compound	space group	system	functional	remark	p-projected spin magnetization within the atom's PAW sphere [electrons]
beta-Si3N4	P63/m	Si on N's site next to interstitial H, charge +1, spin 1/2, on the N site with 3 Si at a mean 1.74 Å, about Cs symmetry, nucleus: N with 3 Si at 1.75 to 1.77 Å, 2.57 Å from the atom with the most spin, mean of 2 alike	hybrid DFT (HSE06)	this charge is never the stable one	0.081